Simulation summary

crystal  space group  case  theory  result
CaInPt<sub>2</sub>  #194  cadmium-on-calcium substitution (Cd<sub>Ca</sub>), sublattice concentration 1/8  DFT-r2SCAN  density of states within about 0.4 eV of the Fermi level 0.375 states/eV per atom
Ni<sub>2</sub>Pd<sub>2</sub>Sc<sub>3</sub>Ti  #22  -  DFT-PBEsol  calculated band gap 0.00 eV